Computed values

With harmonic transition-state theory on r²SCAN+rVV10//rev-vdW-DF2, we obtain for the reaction Ti(CH3CH(CH3)O)4* → Ti(CH3CH(CH3)O)3(CH3C(CH3)O)* + H* on Si-terminated C49-TiSi2(021) (axes a < c < b) (remark: the same calculation in rev-vdW-DF2 missed its lab check on barriers) a base-10 logarithm of the forward reaction rate constant in s⁻¹ at 200 °C of 1.3, a base-10 logarithm of the forward reaction rate constant in s⁻¹ at 300 °C of 3.3, a base-10 logarithm of the forward reaction rate constant in s⁻¹ at 400 °C of 4.8, a lg(k_rev/s⁻¹) at 300 °C, site-normalised, unit coverages of -1.1 and a log10 of the reaction probability per gas-surface collision at 300 °C of -0.3.
Calculations on the reaction CH2C(O)O* → CHC(O)O* + H* on Rh(211) with harmonic transition-state theory on r²SCAN+rVV10//rev-vdW-DF2 (remark: the same calculation in rev-vdW-DF2 missed its lab check on barriers; the slab's lower magnetic state isn't used) yield a base-10 logarithm of the forward reaction rate constant in s⁻¹ at 200 °C of 6.9, a base-10 logarithm of the forward reaction rate constant in s⁻¹ at 300 °C of 8.0, a base-10 logarithm of the forward reaction rate constant in s⁻¹ at 400 °C of 8.8 and a lg(k_rev/s⁻¹) at 300 °C, site-normalised, unit coverages of 6.3.
Calculations on the reaction Pt(CH3)(cod)* → Pt(cod)* + CH3* on Si-terminated PtSi(011) (axes b < a < c) (cod: 1,5-cyclooctadiene) with harmonic transition-state theory on RPBE//rev-vdW-DF2 yield a base-10 logarithm of the forward reaction rate constant in s⁻¹ at 200 °C of 8.2, a base-10 logarithm of the forward reaction rate constant in s⁻¹ at 300 °C of 8.9, a base-10 logarithm of the forward reaction rate constant in s⁻¹ at 400 °C of 9.4 and a lg(k_rev/s⁻¹) at 300 °C, site-normalised, unit coverages of -7.6.
Calculations on the bimolecular surface reaction of RuF5 and AlH3 adsorbates to AlH3F and RuF4 adsorbates on the (0001) face of ruthenium with harmonic transition-state theory on RPBE//rev-vdW-DF2 yield a log10 of the site-normalized forward rate constant in s⁻¹ at unit coverages, 200 °C of 9.5, a log10 of the site-normalized forward rate constant in s⁻¹ at unit coverages, 300 °C of 10.1, a log10 of the site-normalized forward rate constant in s⁻¹ at unit coverages, 400 °C of 10.5 and a lg(k_rev/s⁻¹) at 300 °C, site-normalised, unit coverages of -10.1.
With harmonic transition-state theory on r²SCAN+rVV10//rev-vdW-DF2, we obtain for the reaction AlF3* → AlF2* + F* on Al-terminated Al3Ti(110) (remark: the same calculation in rev-vdW-DF2 missed its lab check on barriers) a base-10 logarithm of the forward reaction rate constant in s⁻¹ at 200 °C of 5.0, a base-10 logarithm of the forward reaction rate constant in s⁻¹ at 300 °C of 6.4, a base-10 logarithm of the forward reaction rate constant in s⁻¹ at 400 °C of 7.5, a lg(k_rev/s⁻¹) at 300 °C, site-normalised, unit coverages of 11.0 and a log10 of the reaction probability per gas-surface collision at 300 °C of 0.0.
Calculations on the reaction C2H2* + O* → CHC* + OH* on the Mo(111) surface with harmonic transition-state theory on RPBE//rev-vdW-DF2 yield a log10 of the site-normalized forward rate constant in s⁻¹ at unit coverages, 200 °C of 2.4, a log10 of the site-normalized forward rate constant in s⁻¹ at unit coverages, 300 °C of 4.3, a log10 of the site-normalized forward rate constant in s⁻¹ at unit coverages, 400 °C of 5.6 and a lg(k_rev/s⁻¹) at 300 °C, site-normalised, unit coverages of 4.4.
With harmonic transition-state theory on r²SCAN+rVV10//rev-vdW-DF2, we obtain for the reaction Hf(Cp)* → Hf(cyclo[CCHCHCHCH])* + H* on Si-terminated HfSi(210) (axes b < c < a) (remark: the same calculation in rev-vdW-DF2 missed its lab check on barriers) a base-10 logarithm of the forward reaction rate constant in s⁻¹ at 200 °C of 3.3, a base-10 logarithm of the forward reaction rate constant in s⁻¹ at 300 °C of 4.9, a base-10 logarithm of the forward reaction rate constant in s⁻¹ at 400 °C of 6.1 and a lg(k_rev/s⁻¹) at 300 °C, site-normalised, unit coverages of 7.4.
Calculations on the reaction NiCl* + H* → Ni* + HCl* on Si-terminated NiSi2(111) with harmonic transition-state theory on RPBE//rev-vdW-DF2 (remark: the path may rise further; only an estimate, as no saddle converged) yield a log10 of the site-normalized forward rate constant in s⁻¹ at unit coverages, 200 °C of 1.4, a log10 of the site-normalized forward rate constant in s⁻¹ at unit coverages, 300 °C of 3.5, a log10 of the site-normalized forward rate constant in s⁻¹ at unit coverages, 400 °C of 5.0 and a lg(k_rev/s⁻¹) at 300 °C, site-normalised, unit coverages of 10.7.
Calculations on CH3CH* → CH3* + CH* on Al/Ni-terminated NiAl(110) with harmonic transition-state theory on RPBE//rev-vdW-DF2 yield a base-10 logarithm of the forward reaction rate constant in s⁻¹ at 200 °C of 1.4, a base-10 logarithm of the forward reaction rate constant in s⁻¹ at 300 °C of 3.5, a base-10 logarithm of the forward reaction rate constant in s⁻¹ at 400 °C of 4.9 and a lg(k_rev/s⁻¹) at 300 °C, site-normalised, unit coverages of 4.6.
Calculations on the reaction CCHCHC* → CHCHC* + C* on Mo/Si-terminated tetragonal MoSi2(110) with harmonic transition-state theory on optB88-vdW//rev-vdW-DF2 (remark: the same calculation in rev-vdW-DF2 missed its lab check on barriers; the surface itself rearranges; a much lower path may exist) yield a base-10 logarithm of the forward reaction rate constant in s⁻¹ at 200 °C of -5.7, a base-10 logarithm of the forward reaction rate constant in s⁻¹ at 300 °C of -2.3, a base-10 logarithm of the forward reaction rate constant in s⁻¹ at 400 °C of 0.0 and a lg(k_rev/s⁻¹) at 300 °C, site-normalised, unit coverages of -3.3.
Calculations on NH2NH(a) → NH2(a) + NH(a) on the iridium (211) surface with harmonic transition-state theory on optB88-vdW//rev-vdW-DF2 (remark: the same calculation in rev-vdW-DF2 missed its lab check on barriers) yield a base-10 logarithm of the forward reaction rate constant in s⁻¹ at 200 °C of 9.3, a base-10 logarithm of the forward reaction rate constant in s⁻¹ at 300 °C of 10.2, a base-10 logarithm of the forward reaction rate constant in s⁻¹ at 400 °C of 10.9 and a lg(k_rev/s⁻¹) at 300 °C, site-normalised, unit coverages of -7.5.
Calculations on the step in which adsorbed AlH(CH3)2Cl and adsorbed RuCl(CO)3 react to give adsorbed Ru(CH3)Cl(CO)3 and adsorbed AlH(CH3)Cl on Al-terminated RuAl(100) with harmonic transition-state theory on RPBE//rev-vdW-DF2 yield a log10 of the site-normalized forward rate constant in s⁻¹ at unit coverages, 200 °C of -8.9, a log10 of the site-normalized forward rate constant in s⁻¹ at unit coverages, 300 °C of -5.3, a log10 of the site-normalized forward rate constant in s⁻¹ at unit coverages, 400 °C of -2.8 and a lg(k_rev/s⁻¹) at 300 °C, site-normalised, unit coverages of -0.8.
Calculations on the elementary step C2H5* → C2H4* + H* on β-Mo2N(001) (Mo/N termination) with harmonic transition-state theory on RPBE//rev-vdW-DF2 yield a base-10 logarithm of the forward reaction rate constant in s⁻¹ at 200 °C of 7.9, a base-10 logarithm of the forward reaction rate constant in s⁻¹ at 300 °C of 8.8, a base-10 logarithm of the forward reaction rate constant in s⁻¹ at 400 °C of 9.4 and a lg(k_rev/s⁻¹) at 300 °C, site-normalised, unit coverages of 7.3.
Calculations on the reaction RhF* + H* → Rh* + HF* on Si-terminated MnP-type RhSi(011) (axes b < a < c) with harmonic transition-state theory on optB88-vdW//rev-vdW-DF2 (remark: the same calculation in rev-vdW-DF2 missed its lab check on barriers; a bond is so stretched that an adsorbate may be little more than its pieces; the saddle is only one stage's, and another may be higher; the barrier may be far too high, as the path may not begin at the reactant's lowest pose; the path may not begin at the reactant's pose; DFT didn't follow the whole path) yield a log10 of the site-normalized forward rate constant in s⁻¹ at unit coverages, 200 °C of 1.7, a log10 of the site-normalized forward rate constant in s⁻¹ at unit coverages, 300 °C of 3.7 and a log10 of the site-normalized forward rate constant in s⁻¹ at unit coverages, 400 °C of 5.0.
With harmonic transition-state theory on r²SCAN+rVV10//rev-vdW-DF2, we obtain for Al(CH3CH(CH2)CH3)Cl2* → Al(CH3CH(CH2)CH3)Cl* + Cl* on the Al-terminated Al3Ta(110) surface (remark: the same calculation in rev-vdW-DF2 missed its lab check on barriers) a base-10 logarithm of the forward reaction rate constant in s⁻¹ at 200 °C of 6.8, a base-10 logarithm of the forward reaction rate constant in s⁻¹ at 300 °C of 7.9, a base-10 logarithm of the forward reaction rate constant in s⁻¹ at 400 °C of 8.7, a lg(k_rev/s⁻¹) at 300 °C, site-normalised, unit coverages of 11.8 and a log10 of the reaction probability per gas-surface collision at 300 °C of 0.0.
With harmonic transition-state theory on rev-vdW-DF2, we obtain for cyclo[CH(O)CHCHCHCH]* → CHCHCHCHCHO* on Cu(111) (remark: this method missed its lab check on barriers) a base-10 logarithm of the forward reaction rate constant in s⁻¹ at 200 °C of 5.4, a base-10 logarithm of the forward reaction rate constant in s⁻¹ at 300 °C of 6.8, a base-10 logarithm of the forward reaction rate constant in s⁻¹ at 400 °C of 7.8 and a log10 kb(300 °C) in s⁻¹, backward reaction of 7.3.
With harmonic transition-state theory on r²SCAN+rVV10//rev-vdW-DF2, we obtain for CH2N(a) → HCN(a) + H(a) on CoAl(110)-Al/Co (remark: the same calculation in rev-vdW-DF2 missed its lab check on barriers; the energy of spin polarization is rev-vdW-DF2's; the slab's lower magnetic state isn't used) a base-10 logarithm of the forward reaction rate constant in s⁻¹ at 200 °C of 5.7, a base-10 logarithm of the forward reaction rate constant in s⁻¹ at 300 °C of 7.1, a base-10 logarithm of the forward reaction rate constant in s⁻¹ at 400 °C of 8.0 and a lg(k_rev/s⁻¹) at 300 °C, site-normalised, unit coverages of 0.7.
With harmonic transition-state theory on r²SCAN+rVV10//rev-vdW-DF2, we obtain for the reaction Me-amd* → CH3NC(CH3)NCH2* + H* on Al/Rh-terminated RhAl(110) (Me-amd: N,N'-dimethylacetamidinate) (remark: the same calculation in rev-vdW-DF2 missed its lab check on barriers) a base-10 logarithm of the forward reaction rate constant in s⁻¹ at 200 °C of 6.8, a base-10 logarithm of the forward reaction rate constant in s⁻¹ at 300 °C of 7.8, a base-10 logarithm of the forward reaction rate constant in s⁻¹ at 400 °C of 8.5 and a lg(k_rev/s⁻¹) at 300 °C, site-normalised, unit coverages of 5.6.
Calculations on the reaction Ti(N(CH3)2)(NH)* → Ti(N(CH3)2)* + NH* on N/Ti-terminated TiN(100) with harmonic transition-state theory on rev-vdW-DF2 (remark: this method missed its lab check on barriers; the saddle has no imaginary mode on a rigid slab) yield a base-10 logarithm of the forward reaction rate constant in s⁻¹ at 200 °C of -15.8, a base-10 logarithm of the forward reaction rate constant in s⁻¹ at 300 °C of -10.8, a base-10 logarithm of the forward reaction rate constant in s⁻¹ at 400 °C of -7.3 and a lg(k_rev/s⁻¹) at 300 °C, site-normalised, unit coverages of 10.3.
Calculations on CH2CH(a) → C2H2(a) + H(a) on Al3Sc(111)-Al/Sc with harmonic transition-state theory on rev-vdW-DF2 (remark: this method missed its lab check on barriers) yield a base-10 logarithm of the forward reaction rate constant in s⁻¹ at 200 °C of 9.2, a base-10 logarithm of the forward reaction rate constant in s⁻¹ at 300 °C of 9.9, a base-10 logarithm of the forward reaction rate constant in s⁻¹ at 400 °C of 10.4 and a lg(k_rev/s⁻¹) at 300 °C, site-normalised, unit coverages of 6.8.
Calculations on AlBrCl2* -> AlBrCl* + Cl* on γ-TiAl(110) with Al termination with harmonic transition-state theory on r²SCAN+rVV10//rev-vdW-DF2 (remark: the same calculation in rev-vdW-DF2 missed its lab check on barriers; the slab's lower magnetic state isn't used) yield a base-10 logarithm of the forward reaction rate constant in s⁻¹ at 200 °C of 10.2, a base-10 logarithm of the forward reaction rate constant in s⁻¹ at 300 °C of 10.7, a base-10 logarithm of the forward reaction rate constant in s⁻¹ at 400 °C of 11.0, a lg(k_rev/s⁻¹) at 300 °C, site-normalised, unit coverages of 11.7 and a log10 of the reaction probability per gas-surface collision at 300 °C of 0.0.
Calculations on the reaction H2* → 2 H* on Al-terminated θ-CuAl2(001) precovered with 9.6 Cl per nm² (1.46 nm² cell) with harmonic transition-state theory on r²SCAN+rVV10//rev-vdW-DF2 (remark: the same calculation in rev-vdW-DF2 missed its lab check on clean surfaces' barriers; the surface itself rearranges; the layer has a lower arrangement that the search missed; the saddle has no imaginary mode on a rigid slab; may include a further rebuilding of the surface; DFT didn't follow the whole path) yield a base-10 logarithm of the forward reaction rate constant in s⁻¹ at 200 °C of -0.1, a base-10 logarithm of the forward reaction rate constant in s⁻¹ at 300 °C of 1.7, a base-10 logarithm of the forward reaction rate constant in s⁻¹ at 400 °C of 2.9 and a lg(k_rev/s⁻¹) at 300 °C, site-normalised, unit coverages of 1.1.
With harmonic transition-state theory on rev-vdW-DF2, we obtain for the reaction CHCHCHCHC* + O* → CHCCHCHC* + OH* on the W(110) surface (remark: this method missed its lab check on barriers) a log10 of the site-normalized forward rate constant in s⁻¹ at unit coverages, 200 °C of -1.6, a log10 of the site-normalized forward rate constant in s⁻¹ at unit coverages, 300 °C of 0.9, a log10 of the site-normalized forward rate constant in s⁻¹ at unit coverages, 400 °C of 2.8 and a lg(k_rev/s⁻¹) at 300 °C, site-normalised, unit coverages of 4.7.